Crystal; Symmetry; Functional; Remark; Mixing enthalpy with respect to P2/m MnIr₅ and P2/m MnRu₅ [meV/atom]
MnRuIr₄; P2/m; r²SCAN; doubtful: it includes the strain energy of another functional's geometry; -16.73